First-principles data

Crystal  Space group  Theory  Volume [Å3/atom]
W₂RbO₆  #225  SevenNet-l3i5 (machine-learned potential)  13.8